Calculated properties

hexagonal TaRhGa (P-62m)
functional: r2SCAN
incompressibility: 219 GPa